[MS-PBEl] Ti4Mo2NiRh [P4/mmm] (remark: doubtful: it includes the strain energy of another functional's geometry): energy of mixing from Ti2MoNi and Ti2MoRh in the Fm-3m structure = -5.540 meV/atom